Formula, Space group, Case, experimental value, Method, Remark, Result
V₂Se₃, -, "neutral Se vacancy (Vac_Se) (site 3 of 3) in a sheet, simulation box of 30 atoms", -, GGA-PBEsol, -, computed highest occupied to lowest unoccupied eigenvalue gap 0.021 eV
Cu₃P₂O₈, #146, "Si dopant on a P site (SiP) (site 2 of 2), on 1 of 4 sublattice sites", -, PBEsol+DMFT, not the ground state, highest long-lived on-site d-electron moment in the paramagnetic (PM) phase 0.872 μB; largest unscreened (instantaneous) d-shell local moment 0.952 μB
TaW₇, #200, "Hf dopant on a Ta site (HfTa), on 1 of 8 sublattice sites", -, PET-OMat-S (machine-learned potential), -, substitution energy E_sub 0.65 eV
NiRe₂O₈, #164, "2D sheet, 2-layer slab", -, r²SCAN+rVV10, -, EA 5.18 eV
W₃Mo₂S₅Se₅, #8, "2D sheet, 2-layer slab", -, rVV10, doubtful, ionization potential (IP) 5.16 eV
Ti₆CuSe₂, #189, -, -, SevenNet-0 (machine-learned potential), -, bulk modulus K 98 GPa
Sn₂Si₅CGe₆, #1, "In dopant on a Sn site (InSn) (site 1 of 2), on 1 of 6 sublattice sites", -, r²SCAN, -, lattice constant a 5.557 Å; b-axis lattice constant 6.718 Å; c-axis lattice parameter 8.768 Å; mean nearest-neighbor distance d_NN of the dopant site 2.293 Å; relative change in volume per atom 0.003 %
YPdAs(11-20) surface, #186, t_film = 8.6 Å, -, TASK, -, EA 2.85 eV
W₄Al₃InO₁₆, #2, -, -, CHGNet 0.3.0 (machine-learned potential), -, bulk modulus K 178 GPa
HgGeSe, P21/m, "(100) surface, 3.9 Å film", -, SCAN+rVV10, -, EA 3.98 eV
MgAuIn(110) surface, #216, t_film = 4.5 Å, -, HSE, doubtful: it includes the strain energy of another functional's geometry, surface energy σ 0.80 J/m2
orthorhombic KNbO₃, -, "Se dopant on a Nb site (SeNb), on 1 of 6 sublattice sites", -, SevenNet-0 (machine-learned potential), -, substitution energy E_sub 7.37 eV
oP10-FeB₄, -, "Al dopant on a Fe site (AlFe), on 1 of 8 sublattice sites", -, GGA-PBEsol, -, average DOS within approximately ±0.4 eV of the Fermi level 0.349 states/eV per atom
Ti3Zr2C2N3, C2/m, "Hf substituting for Zr, 16.7% Hf", -, r²SCAN, -, "lattice constant a 10.42 Å; b-axis lattice constant 3.139 Å; c-axis lattice parameter 7.676 Å; doped-site bond distance d_avg, averaged over the 6 nearest neighbours 2.231 Å; relative change in volume per atom -0.357 %"
SrIrNiZn, -, "(11-20) film, about 8 Å thick, with Ru for the outermost Ir", -, vdW-DF2, -, E_vac − E_F 3.41 eV
CsSnF₃(010) surface, #62, t_film = 9.0 Å, -, r²SCAN, -, EA 1.18 eV
Hf₂NbCN₂(110) surface, #107, t_film = 6.7 Å, -, GGA-PBEsol, -, surface energy σ 1.70 J/m2
SiC(010) surface, #38, t_film = 12.6 Å, SiC (phase not stated): mean surface energy = 2.8 J/m² (ceramic), vdW-DF3-opt2, doubtful: it includes the strain energy of another functional's geometry, surface energy σ 2.50 J/m2
Co₂Pd₂Ni₃(010) surface, #44, t_film = 8.8 Å, -, GGA-PBEsol, -, average DOS within approximately ±0.2 eV of the Fermi level 1.316 states/eV per atom; spin polarisation near the Fermi level -75.29 %; maximum atom-resolved spin moment 2.014 μB
AlGaSeSTe, #9, -, -, GGA-PBEsol, -, "optical transition energy (median) 4.986 eV; E_mix (ref. Ga₂SeSTe and Al₂SeSTe, both Cc) 8.551 meV/atom"
Sr₃CaRh₈, #8, "neutral Rh vacancy (VRh) (site 2 of 4), simulation box of 36 atoms", -, r²SCAN, -, mean outward displacement of first-shell atoms from the defect site 0.074 Å; maximum host-atom displacement Δr_max 0.111 Å
ZnAlSbTe, R3m, "(11-20) surface, 4.3 Å film", -, HSE, -, EA 3.20 eV
Sc3ZrGe2C2, P3m1, "Ti substituting for Sc (site 1 of 3), 1 in 12", -, r²SCAN, -, average DOS within approximately ±0.4 eV of the Fermi level 0.250 states/eV per atom
FePt2Ni6, C2/m, "(001) surface, 21.6 Å film", -, AM05, -, E_vac − E_F 4.59 eV
CsSnSb, #156, "Te dopant on a Sb site (TeSb), on 1 of 9 sublattice sites", -, DFT-LDA, doubtful: it includes the strain energy of another functional's geometry, substitution energy E_sub -0.02 eV
Ga₃PAs₂, #156, "neutral P on the Ga site (PGa) (site 2 of 6), simulation box of 36 atoms", -, GW (G₀W₀@r²SCAN), -, computed widest band gap in the vicinity of the Fermi level 0.655 eV; computed highest occupied to lowest unoccupied eigenvalue gap 0.655 eV
güggenite (MgCu₂O₃), -, -, -, optPBE-vdW, -, average DOS within approximately ±0.4 eV of the Fermi level 0.360 states/eV per atom
ScNiSi₃(100) surface, #65, t_film = 7.6 Å, -, r²SCAN, -, average nearest-neighbor distance 2.357 Å; separation of the film's two opposite outermost atomic planes 6.008 Å; minimum nearest-neighbour distance 2.186 Å
AgHS, Aem2, "sheet, 2 layers", -, rVV10, -, ionization potential (IP) 5.44 eV
YRhZn₄, #216, "Hf dopant on an Y site (HfY), on 1 of 4 sublattice sites", -, PET-OMat-S (machine-learned potential), -, substitution energy E_sub 0.74 eV
Ba₂MnO₃, #15, -, -, r²SCAN+rVV10, not the ground state, maximum atom-resolved spin moment 4.007 μB
hP12-WB2, P63/mmc, "Pd substituting for W, 6.25% Pd", -, r²SCAN, -, "lattice constant a 3.014 Å; c-axis lattice parameter 14.00 Å; doped-site bond distance d_avg, averaged over the 10 nearest neighbours 2.424 Å; relative change in volume per atom 0.511 %"